First-principles data

Crystal & Space group & Case & Method & Result \\
\hline
Al₂GeS & I-42d, No. 122 & - & DFT-PBEsol & frequency of the lowest Γ-point optical mode (negative values denote imaginary frequencies) 87.60 1/cm \\
TiCu2Ag & P4mm & - & MACE-MPA-0 (machine-learned potential) & frequency of the lowest Γ-point optical mode (negative values denote imaginary frequencies) 91.26 1/cm \\
Ti₃RhAl₃Sn₂ intermetallic & P-62m, No. 189 & - & PET-OMat-S (machine-learned potential) & frequency of the lowest Γ-point optical mode (negative values denote imaginary frequencies) 94.68 1/cm \\
beta-Mg₂V₂O₇ & - & - & DFT-PBEsol & frequency of the lowest Γ-point optical mode (negative values denote imaginary frequencies) 66.68 1/cm; orientationally averaged electronic relative permittivity ε_r,∞ 4.048; orientationally averaged refractive index in the long-wavelength limit 2.012 \\
InAl4N5 & Imm2 & -1% biaxial strain in the (001) plane & DFT-PBEsol & frequency of the lowest Γ-point optical mode (negative values denote imaginary frequencies) 117.6 1/cm; mean phonon thermal conductivity κ_ph at a temperature of 300 K 80.03 W/mK; average κ_L at 300 K (isotopically pure) 80.33 W/mK \\
awaruite (Ni₃Fe) & - & - & HSE12s & frequency of the lowest Γ-point optical mode (negative values denote imaginary frequencies) 211.1 1/cm \\
LaAl2Si2 & P-3m1 & +3% biaxial strain in the (0001) plane & DFT-r2SCAN & frequency of the lowest Γ-point optical mode (negative values denote imaginary frequencies) 127.5 1/cm \\
lead tin zinc telluride (PbSnZn₂Te₄) & C2/m, No. 12 & - & PET-MAD-S 1.6 (machine-learned potential) & frequency of the lowest Γ-point optical mode (negative values denote imaginary frequencies) -48.77 1/cm \\
WRu₂Ni intermetallic & P4/mmm, No. 123 & - & optB86b-vdW & frequency of the lowest Γ-point optical mode (negative values denote imaginary frequencies) 105.6 1/cm \\
Ti₃Ir₂Ga₃ intermetallic & P-62m, No. 189 & fixed Ti₃Co₂Ga₃ cell & DFT-PBEsol & frequency of the lowest Γ-point optical mode (negative values denote imaginary frequencies) 117.2 1/cm \\
Sc3N2 & R-3m & - & DFT (LDA) & frequency of the lowest Γ-point optical mode (negative values denote imaginary frequencies) 141.0 1/cm \\
GeSi9C2 & Pmm2 & +0.8% uniaxial strain along [100] & DFT-PBEsol & frequency of the lowest Γ-point optical mode (negative values denote imaginary frequencies) 78.79 1/cm \\
yttrium scandium aluminum nitride (Y₂Sc₂AlN₅) & R3m, No. 160 & - & PET-OMAD-S+D3(BJ) (machine-learned potential) & frequency of the lowest Γ-point optical mode (negative values denote imaginary frequencies) 108.0 1/cm \\
W₂RuNi intermetallic & Pmm2, No. 25 & - & DFT-r2SCAN & frequency of the lowest Γ-point optical mode (negative values denote imaginary frequencies) 74.58 1/cm \\
zirconium sulfide (ZrS₂) & P6₃mc, No. 186 & -4.5% isotropic strain within the (0001) plane & HSE06+D3 & frequency of the lowest Γ-point optical mode (negative values denote imaginary frequencies) 17.02 1/cm \\
manganese copper germanide (Mn₂CuGe) & P4/mmm, No. 123 & - & MACE-MPA-0 (machine-learned potential) & frequency of the lowest Γ-point optical mode (negative values denote imaginary frequencies) 137.1 1/cm \\